Simulation summary

D03 WTa3 (space group Fm-3m) | DFT-LDA | refractive index at 193 nm: 0.918
YCu4Ga2 (space group I4/mmm) | r²SCAN | refractive index at 193 nm: 1.129 | extinction coefficient at 193 nm: 2.024
Mg2HfZrRh2Ga2 (space group P-4m2) | r²SCAN | refractive index at 193 nm: 1.281 | extinction coefficient at 193 nm: 2.207
Ni3Ag5Au4In4 (space group P-43m) | r²SCAN (remark: doubtful: two programs disagree under PBEsol) | refractive index at 193 nm: 1.177